Calculated properties

[DFT (PBEsol)] Sr₂MnNi₃Ge₄ in C222, orthorhombic, Fe incorporated on the Ni sublattice (Fe_Ni) (5-fold site), site fraction 1/9 (remark: doubtful: it relaxed to a cell whose proportions differ from the given one's by over 8%): substitutional energy = 1.03 eV
[DFT-LDA] A15 Nb3Sn in Pm-3n, Ge substituting for Nb, 1 in 24 (remark: doubtful: it includes the strain energy of another functional's geometry): substitutional energy = -0.03 eV